| compound | symmetry | system | theory | remark | result |
|---|---|---|---|---|---|
| Ru(0001), with a quarter layer of O in hcp hollows (2×2) | - | N atom (bonded to H, and to 3 Ru of the surface) of intact adsorbed NH, coverage 0.99 per nm² | RPBE ΔSCF on r2SCAN+rVV10 geometries | not checked against measurements | XPS chemical shift of N 1s vs. N bonded to 3 H in NH3(g) (adsorbate-free surface work function added) -2.96 eV |
| clean monoclinic HfO2(001) surface | - | N atom (bonded to 2 C and Hf, and to Hf of the surface; N-C 1.47 to 1.48 Å, N-Hf 2.52 Å, N-surface Hf 2.18 Å) of intact adsorbed HfCp(NMe2)3, at a coverage of 0.95/nm² | HSE06 ΔSCF on r2SCAN+rVV10 geometries | not checked against measurements; the surface is metastable, as it has a lower form; partly dissociated, with a bond stretched by over 18%; a bond of the surface opens | N 1s CLS referenced to N bonded to 2 C and Hf in free CpHf(NMe2)3, average of 3 like atoms 0.80 eV |
| clean Rh(111) surface | - | N atom (bonded to 2 C and Ta, and to Rh of the surface; one of 3 alike) of intact adsorbed Ta(NMe2)5, at a coverage of 1.01/nm² | r2SCAN ΔSCF on r2SCAN+rVV10 geometries | not checked against measurements; at best metastable, as a reacted form is lower | core-level N 1s binding-energy shift (relative to N bonded to 2 C and Ta in gaseous Ta(NMe2)5, a mean over 5 such atoms, after adding the adsorbate-free surface's work function) 0.63 eV; initial-state part of the N 1s shift (relative to N bonded to 2 C and Ta in gaseous Ta(NMe2)5, a mean over 5 such atoms, after adding the adsorbate-free surface's work function) 2.93 eV; final-state (screening) part of the N 1s shift (relative to N bonded to 2 C and Ta in gaseous Ta(NMe2)5, a mean over 5 such atoms, after adding the adsorbate-free surface's work function) -2.30 eV |
| clean Cu(111) surface | - | N atom (in NH; bonded to H, and to 3 Cu of the surface) of the adsorbed product of the step NH2* → NH* + H* (earlier: NH2 is adsorbed alone), at a coverage of 1.14/nm² | r2SCAN ΔSCF on r2SCAN+rVV10 geometries | not checked against measurements; the product may have lower forms | XPS chemical shift of N 1s vs. N bonded to 3 H in NH3(g) (adsorbate-free surface work function added) -4.36 eV; nitrogen 1s chemical shift (initial-state part, relative to nitrogen bonded to 3 H in NH3 vapour, after adding the work function of the surface without adsorbates) 1.21 eV; final-state (FS) term of the N 1s CLS (ref. N bound to 3 H in NH3 gas, adsorbate-free surface WF added) -5.57 eV |
| wurtzite AlN | - | yttrium replacing aluminum adjacent to silicon replacing aluminum, charge -1, atom: N with 1 Si at 1.80 Å, 2 Al at 1.84 to 1.85 Å and 1 Y at 2.25 Å, 1.8 Å from the defect | r2SCAN ΔSCF | such values missed their lab check | binding-energy shift of the N 1s photoemission peak from its position in the defect-free material -1.12 eV; initial-state term of ΔEB(N 1s) (defective minus perfect crystal) -0.82 eV; final-state term of the N 1s CLS (referenced to the defect-free bulk) -0.30 eV |
| (0001) face of beta-Si3N4 bearing 6.0 NH2 and 6.0 NH species per square nanometre | - | N atom (in C4H12N2Si; bonded to 2 C and Si; N-C 1.38 to 1.45 Å, N-Si 1.75 Å) of the adsorbed product of the step N-SiH(NMe2)2* + H → N-SiH(NMe2)(NMeCH2)* + H2 (earlier: SiH(NMe2)3 binds at N-H and loses NMe2 as HNMe2), at a coverage of 0.67/nm² | r2SCAN ΔSCF on r2SCAN+rVV10 geometries | not checked against measurements; the product may have lower forms | N 1s core-electron binding energy shift (ΔCEBE) from N attached to 2 C and one Si in gaseous (Me2N)3SiH -0.73 eV; N 1s core-level shift in the initial-state approximation, referenced to N bonded to 2 C and Si in gaseous HSi(NMe2)3 0.25 eV; screening part of the nitrogen 1s chemical shift, ref. N bound to 2 C and Si in gaseous 3DMAS -0.98 eV |
| clean Mo(110) surface | - | N atom (bonded to 2 H and C, and to Mo of the surface) of intact adsorbed tBuNH2, at a coverage of 0.89/nm² | PBEsol ΔSCF on r2SCAN+rVV10 geometries | not checked against measurements | core-level N 1s binding-energy shift (relative to N bonded to 2 H and C in gaseous tBuNH2, after adding the adsorbate-free surface's work function) -0.13 eV |
| Si0.5Ge0.5(100)-(2×1) slab whose dimer atoms each carry one Cl | - | N atom (in H8NSi3; bonded to 3 Si) of reacted trisilylamine (split into ClH8NSi3 (with Cl from the slab, with no bond to the surface) and H (on Ge)), at a coverage of 0.82/nm² | PBEsol ΔSCF on r2SCAN+rVV10 geometries | not checked against measurements; one random arrangement of the alloy; other products may be lower | N 1s binding energy shift relative to N bonded to 3 Si in gas-phase SiH3(NSi2H6) -0.68 eV |
| Si3N4 on polar-face GaN | - | N atom (bonded to 4 Ga at 1.94 to 1.99 Å; 3.1 Å from the defect's centre; 6.0 Å into the GaN from the interface at the N face (000-1) of GaN) at an N vacancy (charge 0; spin moment 1 μB; 6.0 Å into the GaN from the interface at the N face (000-1) of GaN) in a stack | HSE06 ΔSCF | atoms' shifts narrowly missed their lab check; one small model of the interface; the mean of any spin-split line | N 1s binding energy minus its average over interior sites of the GaN without the defect 0.00 eV |
| epitaxial Al0.25Ga0.75N on GaN(0001) with no misfit strain relaxation | - | N atom (bonded to 1 Al at 1.90 Å and 3 Ga at 1.95 to 2.00 Å; 3.1 Å from the defect's centre; 6.1 Å into the Al0.25Ga0.75N from the interface at the Ga face (0001) of GaN) at an N vacancy (charge 0; spin moment 1 μB; 6.1 Å into the Al0.25Ga0.75N from the interface at the Ga face (0001) of GaN) in a stack | HSE06 ΔSCF | atoms' shifts narrowly missed their lab check; one small model of the interface; the alloy is an ordered stand-in; the mean of any spin-split line; includes this model's interface dipole | N 1s binding energy minus its average over interior sites of the GaN without the defect -0.11 eV |
| 4H-SiC | P63mc | N on C's site next to O on C's site, 4H polytype, charge -1, on the C site with 4 Si at 1.89 Å and the C site with 4 Si at 1.88 to 1.90 Å, atom: N with 3 Si at 1.74 to 1.79 Å, part of the defect | r2SCAN ΔSCF | such values missed their lab check | N 1s BE shift referenced to the nitrogen-on-carbon defect with charge +1 -2.47 eV; initial-state term of ΔEB(N 1s) (reference: N on the C site, defect charge +1) -2.73 eV; final-state screening term in ΔEB(N 1s) relative to N_C(q = +1) 0.26 eV |
| SiO2/Si3N4 | - | N atom (bonded to 1 H at 1.01 Å and 2 Si at 1.70 Å; 3.1 Å from the defect's centre; 4.2 Å into the amorphous Si3N4 from the interface) at a Si dangling bond (backed by three N) with added Br (charge 0; 2.6 Å into the amorphous Si3N4 from the interface) in a stack | r2SCAN ΔSCF on HSE06 geometries | atoms' shifts narrowly missed their lab check; one small model of the interface | N 1s chemical shift relative to the same atom in the absence of the defect -0.41 eV |
| metal-insulator-metal stack (monoclinic HfO2(001), TaN(001) electrodes) | - | N atom (bonded to 5 Ta at 2.06 to 2.21 Å; 2.4 Å from the defect's centre; 2.1 Å into the electrode from the electrode's outer plane) at interstitial O (3.4 Å into the electrode from the electrode's outer plane) in a stack | PBEsol ΔSCF on r2SCAN geometries | atoms' shifts narrowly missed their lab check; one small model of the interface; the stack has a lower, rebuilt form; includes a wider rearrangement of the stack | N 1s chemical shift relative to the same atom in the absence of the defect -0.78 eV; N 1s initial-state shift referenced to the same atom without the defect -0.80 eV; final-state contribution to the N 1s core-level shift relative to the same atom without the defect 0.02 eV |
| amorphous Al2O3 with 7.2 OH groups/nm² | - | N atom (in C12H33HfN4; bonded to 2 C and Hf; one of 3 alike) of reacted Hf(NEtMe)4 (turned into C12H33HfN4 (with H from the slab, on O)), at a coverage of 0.45/nm² | HSE06 ΔSCF on r2SCAN+rVV10 geometries | not checked against measurements; one small patch, and a learned potential made the glass; the surface is metastable, as it has a lower form; other products may be lower | N 1s binding energy shift vs. N bound to 2 C and Hf in gaseous TEMAH 0.10 eV |
| Pt(111), with a quarter layer of O in fcc hollows (2×2) | - | N atom (in C5H4N; bonded to 2 C, and to Pt of the surface) of reacted pyridine (split into C5H4N (on O and Pt) and H (on Pt)), coverage 0.94 per nm² | RPBE ΔSCF on r2SCAN+rVV10 geometries | not checked against measurements; other products may be lower | core-level N 1s binding-energy shift (relative to N bonded to 2 C in gaseous pyridine, after adding the adsorbate-free surface's work function) -0.22 eV |
| amorphous Ta2O5 with 4.7 OH groups/nm² | - | N atom (in C8H26HfN4; bonded to H, 2 C and Hf; donating an H bond to O; one of 2 alike) of reacted Hf(NMe2)4 (turned into C8H26HfN4 (with H2 from the slab, on O)), at a coverage of 0.79/nm² | r2SCAN ΔSCF on r2SCAN+rVV10 geometries | not checked against measurements; one small patch, and a learned potential made the glass; the surface is metastable, as it has a lower form; other products may be lower | N 1s binding energy minus that of N bonded to 2 C and one Hf in Hf(NMe2)4 gas 1.88 eV; N 1s BE shift due to initial-state effects, relative to N with bonds to 2 C and Hf in Hf(NMe2)4 vapor 2.37 eV; N 1s final-state shift referenced to N bonded to 2 C and Hf in gaseous TDMAHf -0.49 eV |
| (0001) GaN capped with HfO2 | - | N atom (bonded to 3 Ga at 1.90 to 1.92 Å and 1 Hf at 2.61 Å; 0.0 Å from the defect's centre; 0.9 Å into the GaN from the interface at the N face (000-1) of GaN) at an N dangling bond (backed by three Ga) (charge -1; 0.9 Å into the GaN from the interface at the N face (000-1) of GaN) in a stack | r2SCAN ΔSCF on HSE06 geometries | atoms' shifts narrowly missed their lab check; one small model of the interface | N 1s binding energy minus its average over interior sites of the GaN without the defect -1.06 eV |
| Si3N4 on Si(001) | - | N atom (bonded to 2 Si at 1.63 to 1.65 Å with an angle of 133°; 2.9 Å from the defect's centre; 0.3 Å into the amorphous Si3N4 from the interface) at interstitial H (charge +1; 2.2 Å into the Si from the interface) in a stack | PBEsol ΔSCF on HSE06 geometries | atoms' shifts narrowly missed their lab check; one small model of the interface | N 1s binding energy shift relative to the average inside the defect-free amorphous Si3N4 -1.40 eV; N 1s core-level shift in the initial-state approximation, relative to the average for atoms inside the amorphous Si3N4 in the absence of the defect -0.64 eV; N 1s binding energy shift arising from final-state effects, relative to the average line inside the amorphous Si3N4 in the absence of the defect -0.76 eV |
| diamond-cubic Ge | Fd-3m | antimony at a substitutional site adjacent to nitrogen at a substitutional site, at the measured lattice, charge 0, atom: N with 3 Ge at 1.94 to 1.95 Å, part of the defect | PBEsol ΔSCF on r2SCAN geometries | such values missed their lab check; one k-point can split like atoms by about 0.3 eV | N 1s BE shift referenced to the nitrogen-on-germanium defect with charge -1 0.20 eV |
| clean monoclinic ZrO2(-111) surface | - | N atom (bonded to 2 H and N, and to Zr of the surface) of intact adsorbed N2H4, at a coverage of 0.75/nm² | PBEsol ΔSCF on r2SCAN+rVV10 geometries | not checked against measurements | N 1s binding energy shift relative to N bonded to 2 H and N in gas-phase N2H4 0.80 eV |
| m-phase ZrO2(010) film between TiN(001) contacts with 5.5 added oxygen atoms per square nanometer | - | N atom (bonded to 1 B at 1.44 Å and 5 Ti at 2.12 to 2.43 Å; bonded to the added B; in the electrode's outer plane) at interstitial B (1.2 Å outside the electrode's outer plane) in a stack | PBEsol ΔSCF on r2SCAN geometries | atoms' shifts narrowly missed their lab check; one small model of the interface; includes a wider rearrangement of the stack | N 1s chemical shift relative to the same atom in the absence of the defect 0.76 eV; N 1s initial-state shift referenced to the same atom without the defect 0.26 eV; final-state contribution to the N 1s core-level shift relative to the same atom without the defect 0.50 eV |
| Si3N4 on polar-face Al0.25Ga0.75N | - | N atom (bonded to 3 Si at 1.66 to 1.73 Å; 2.3 Å from the defect's centre; 3.9 Å into the amorphous Si3N4 from the interface at the N face (000-1) of Al0.25Ga0.75N) at an N vacancy (charge -1; 4.0 Å into the amorphous Si3N4 from the interface at the N face (000-1) of Al0.25Ga0.75N) in a stack | r2SCAN ΔSCF on HSE06 geometries | atoms' shifts narrowly missed their lab check; one small model of the interface; a bond of the stack has broken; includes this model's interface dipole | N 1s binding energy minus its average over interior sites of the Al0.25Ga0.75N without the defect -0.69 eV |
| α-cristobalite SiO2(101) with 2.4 OSiMe3 and 2.4 OH per nm² | - | N atom (in a molecule with no bond to the surface; bonded to H, N and C; donating an H bond to O) of intact adsorbed benzotriazole, coverage 0.61 per nm² | PBEsol ΔSCF on r2SCAN+rVV10 geometries | not checked against measurements; one of several forms of this termination | core-level N 1s binding-energy shift (relative to N bonded to H, C and N in gaseous benzotriazole) -0.97 eV |
| hexagonal La2O3 | P-3m1 | nitrogen replacing oxygen adjacent to fluorine replacing oxygen, charge 0, on the O site with 6 La at 2.73 Å and the O site with 4 La at 2.37 to 2.45 Å, atom: N with 4 La at 2.33 to 2.41 Å and 3 O at 2.97 to 2.99 Å, part of the defect | PBEsol ΔSCF on r2SCAN geometries | such values missed their lab check | N 1s BE shift referenced to the nitrogen-on-oxygen defect with charge -1 0.14 eV |